* rhombohedral intermetallic Pt3Ni5 in R-3m, P = 2.5 GPa: PBEsol density of states N(E) averaged over approximately E_F ± 0.2 eV 1.522 states/eV per atom, spin polarization near the Fermi level -72.28 %, largest atomic spin magnetic moment 0.755 Bohr magnetons
* tetragonal intermetallic MgCo2In in P4/mmm: PBEsol (remark: without LO-TO splitting) highest Γ-point phonon frequency 324 cm-1
* monoclinic palladium iron telluride (PdFe2Te4) in C2/m: HSE06 computed energy gap 0.0 eV
* orthorhombic CClN in Pmmn: rVV10 electron effective mass m* 0.89 m₀